[r²SCAN] ordered Al0.8Ga0.2 in I4/m (remark: without LO-TO splitting): highest phonon wavenumber at q = 0 (without LO–TO splitting) = 313 1/cm